Computed values

crystal	space group	method	remark	ΔH_f [eV per atom]
Ir₈Ag₅Rh	Amm2	PET-OMat-S (machine-learned potential)	-	0.23
CaTiSb₂	R3m	DFT-r2SCAN	-	-0.76
Y5CuIn4	P4/mmm	DFT-HSE06	doubtful: it includes the strain energy of another functional's geometry	-0.54
HfZrCoAs	P2₁/m	DFT-PBEsol	-	-0.84
NiSnSb	R-3m	optB88-vdW	doubtful: it includes the strain energy of another functional's geometry	-0.08
Ta₅Ti₃Si₈	Cm	DFT-r2SCAN	-	-0.59
CaZnPH	R-3m	DFT-r2SCAN	-	-0.83
NbWCl8	C2	rev-vdW-DF2	-	-1.23